Simulation summary

Formula & Space group & expt. & Functional & Remark & Result \\
\hline
BaSr$_5$Zr$_6$O$_{18}$ & P-6m2 & - & rigid-ion Morse (force field) & - & cell volume per atom 15.2 Å³/atom \\
ScHfP$_2$ & P4/mmm & - & BEEF-vdW & - & computed electronic band gap 0.00 eV \\
Hf$_3$Rh$_6$Zn$_2$Ga & Immm & - & HSE06 & - & heat of formation -1.08 eV per atom \\
Pd2Ga2Ge & P-3m1 & - & r²SCAN & - & ρλ figure of merit for c-axis transport 27.26 10⁻¹⁶ Ω m² \\
Ta5W & C2/m & - & LDA & - & electronic DOS in a window of about ±0.2 eV centered on the Fermi energy 1.071 states/eV per atom \\
GaB$_2$As$_2$Sb & I-4m2 & - & LDA & without LO-TO splitting & maximum zone-center phonon frequency (no LO-TO splitting) 628 cm^-1 \\
Mo$_2$N & P6$_3$/mmc & Mo2N (phase not stated): formation enthalpy = -0.2819 eV/atom (298 K) & HSE06 & - & heat of formation -0.26 eV per atom \\
WGaAl$_2$ & I4/mmm & - & WC & - & electronic DOS in a window of about ±0.2 eV centered on the Fermi energy 0.667 states/eV per atom; average band velocity magnitude at E$_F$ 3.695 10⁵ m/s \\